DFT results

compound, space group, case, theory, remark, result
rhombohedral LaOF, "R-3m, no. 166", vanadium substituting for La, r²SCAN with HSE06 band edges, -, classical barrier for nonradiative electron capture in the +2 charge state 0.47 eV
Ba3 N2 Sb2 Sr3, "P6_3/mmc, no. 194", C substituting for N, r²SCAN+rVV10 with HSE06 band edges, -, classical barrier for nonradiative hole capture in charge state -1 0.26 eV; emission maximum assuming radiative hole capture by a center of charge -1 0.58 eV
Al1 N1, -, Ti substituting for Al, DD-RSH-CAM, -, classical barrier for nonradiative hole capture in charge state 0 2.47 eV; emission maximum assuming radiative hole capture by a center of charge 0 3.02 eV
monoclinic HfMo2O8, "C2/c, no. 15", interstitial O, r²SCAN with HSE06 band edges, -, classical barrier for nonradiative electron capture in the +2 charge state 0.27 eV
ilmenite-type ZnTiO3, R-3, interstitial H, DD-RSH-CAM, -, classical barrier for nonradiative hole capture in charge state 0 2.54 eV
Ruddlesden–Popper Sr3Ti2O7, -, "Ti-on-Sr antisite defect, site 4e at 0 0 0.18", DD-RSH-CAM, further charges may be stable, classical barrier for nonradiative hole capture in charge state +1 0.66 eV; emission maximum assuming radiative hole capture by a center of charge +1 2.10 eV
CaZn3O4, Cm, interstitial O, r²SCAN with HSE06 band edges, further charges may be stable, classical barrier for nonradiative electron capture in the +1 charge state 0.24 eV
As2 O7 Zn2, "C2/c, no. 15", "N substituting for O, site 8f at 0.13 0.5 0.77", r²SCAN with HSE06 band edges, -, classical barrier for nonradiative electron capture in the 0 charge state 0.54 eV; PL band maximum ħω_max for radiative capture of a CBM electron in charge state 0 1.42 eV